Compound & Space group & Method & Remark & Formation enthalpy [eV/atom] \\
\hline
In1 N1 O3 & R3m & SevenNet-0 (machine-learned potential) & doubtful: it relaxed to a cell whose proportions differ from the given one's by over 8% & -0.56 \\
Sn3Si2 & Cm & LAK & doubtful: it includes the strain energy of another functional's geometry & 0.16 \\
Ge1 In1 Pd2 & C222 & LDA & doubtful: it includes the strain energy of another functional's geometry & -0.24 \\
Co2 Mn1 Pt1 & Pmm2 & PET-OMat-S (machine-learned potential) & - & -0.08 \\
ordered Ta0.25Nb0.75C & C2/m & MACE-MPA-0 (machine-learned potential) & - & -0.57 \\
As1 Ga3 P2 & P3m1 & revPBE & - & -0.40 \\
Mg5HgO6 & C2/m & MACE-MPA-0 (machine-learned potential) & - & -2.32 \\
ordered AlP0.5As0.5 & Pm & revPBE & doubtful: it includes the strain energy of another functional's geometry & -0.55 \\
Al1 As3 Sb2 & I-4m2 & PBE+D3(BJ) & - & 0.16 \\
Ga1 Li1 S1 Se1 & P3m1 & PBE+D3(BJ) & - & -0.70 \\
Co1 Ni1 O4 Zn1 & Imma & PBEsol & doubtful: it includes the strain energy of another functional's geometry & -1.18 \\
Bi1 Se4 Ta1 & P-6m2 & rev-vdW-DF2 & doubtful: it includes the strain energy of another functional's geometry & -0.33 \\